DFT results

MgIrIn (Fddd)
functional: r2SCAN
real permittivity ε′ at 633 nm: -0.38
imaginary permittivity ε″ at 633 nm: 8.9

CaPd2P2 (P4/mmm)
functional: r2SCAN
real permittivity ε′ at 633 nm: -0.10
imaginary permittivity ε″ at 633 nm: 10

SnAl2Ti5 (I4/mmm)
functional: r2SCAN
real permittivity ε′ at 633 nm: -1.4
imaginary permittivity ε″ at 633 nm: 17

Au2AgCu5 (Pbam)
functional: r2SCAN
real permittivity ε′ at 633 nm: -10
imaginary permittivity ε″ at 633 nm: 7.3

Bi5Ga2Sr4 (P2/m)
functional: r²SCAN+rVV10
real permittivity ε′ at 633 nm: 0.40
imaginary permittivity ε″ at 633 nm: 14

In3Au8Ca (R3m)
functional: r2SCAN
real permittivity ε′ at 633 nm: -9.9
imaginary permittivity ε″ at 633 nm: 16

Al11Re4 (P-1)
functional: r2SCAN
real permittivity ε′ at 633 nm: 22
imaginary permittivity ε″ at 633 nm: 10

MoNi4Cu2 (Cmmm)
functional: r2SCAN
real permittivity ε′ at 633 nm: -8.0
imaginary permittivity ε″ at 633 nm: 34

Au5Fe (P-62m)
functional: r2SCAN
real permittivity ε′ at 633 nm: -10
imaginary permittivity ε″ at 633 nm: 15

Ru7Zr4P6 (Im-3m)
functional: r2SCAN
real permittivity ε′ at 633 nm: 14
imaginary permittivity ε″ at 633 nm: 20

Ga2Zn2MgCa (P-3m1)
functional: r2SCAN
real permittivity ε′ at 633 nm: 3.8
imaginary permittivity ε″ at 633 nm: 26

CaCu5-type Ni5Y
functional: r2SCAN
real permittivity ε′ at 633 nm: -6.7
imaginary permittivity ε″ at 633 nm: 22

Al3Hf4 (P6/mmm)
functional: r2SCAN
real permittivity ε′ at 633 nm: -4.7
imaginary permittivity ε″ at 633 nm: 30

NbZrO4 (I41md)
functional: r2SCAN
real permittivity ε′ at 633 nm: 2.4
imaginary permittivity ε″ at 633 nm: 1.6

La8AuGa2 (C2/m)
functional: r2SCAN
real permittivity ε′ at 633 nm: -9.3
imaginary permittivity ε″ at 633 nm: 24

ZnY2Se (Cmcm)
functional: r2SCAN
real permittivity ε′ at 633 nm: -4.8
imaginary permittivity ε″ at 633 nm: 7.9

CaLa2Ru6P6 (Immm)
functional: r2SCAN
real permittivity ε′ at 633 nm: 5.4
imaginary permittivity ε″ at 633 nm: 15

AgPd7Sb2 (I4/mmm)
functional: r2SCAN
real permittivity ε′ at 633 nm: -6.4
imaginary permittivity ε″ at 633 nm: 16

Ir3RhGe4 (Pm)
functional: r2SCAN
real permittivity ε′ at 633 nm: 7.4
imaginary permittivity ε″ at 633 nm: 16

AuPd4La (F-43m)
functional: r2SCAN
real permittivity ε′ at 633 nm: 3.6
imaginary permittivity ε″ at 633 nm: 20

Ag3Mg8Ba3 (Immm)
functional: r2SCAN
real permittivity ε′ at 633 nm: -13
imaginary permittivity ε″ at 633 nm: 9.6

Ir6MgP4 (P-6m2)
functional: r2SCAN
real permittivity ε′ at 633 nm: 14
imaginary permittivity ε″ at 633 nm: 12

MgZrZn4 (P6/mmm)
functional: r2SCAN
real permittivity ε′ at 633 nm: 8.0
imaginary permittivity ε″ at 633 nm: 19

In4Ni2LaCa (Amm2)
functional: r2SCAN
real permittivity ε′ at 633 nm: 1.4
imaginary permittivity ε″ at 633 nm: 21

MgAg5S4 (Immm)
functional: r2SCAN
real permittivity ε′ at 633 nm: 5.8
imaginary permittivity ε″ at 633 nm: 1.7

CuNiCa (Imma)
functional: r2SCAN
real permittivity ε′ at 633 nm: -8.1
imaginary permittivity ε″ at 633 nm: 15

SnAlRu2 (Fm-3m)
functional: r2SCAN
real permittivity ε′ at 633 nm: 9.4
imaginary permittivity ε″ at 633 nm: 9.4

Sc2Pt3Ge2 (Pbam)
functional: r2SCAN
real permittivity ε′ at 633 nm: 12
imaginary permittivity ε″ at 633 nm: 28

ScRh3B (Pm-3m)
functional: r2SCAN
real permittivity ε′ at 633 nm: 12
imaginary permittivity ε″ at 633 nm: 26

AlZn3Cu4 (I4/mmm)
functional: r2SCAN
real permittivity ε′ at 633 nm: -4.8
imaginary permittivity ε″ at 633 nm: 3.4

SrRu2Ga3 (Cmcm)
functional: r2SCAN
real permittivity ε′ at 633 nm: -5.2
imaginary permittivity ε″ at 633 nm: 10

Ag5TlTe4 (Immm)
functional: r²SCAN+rVV10
real permittivity ε′ at 633 nm: 5.5
imaginary permittivity ε″ at 633 nm: 5.6